Computed values

H impurity at the hcp Ru (11-22)[1-100] symmetric tilt GB, solute coverage of 1.06 nm⁻² by r2SCAN meta-GGA (remark: this method missed its lab check) → strongest-binding-site segregation energy, relative to the most stable site in bulk Ru (negative if bound) -0.10 eV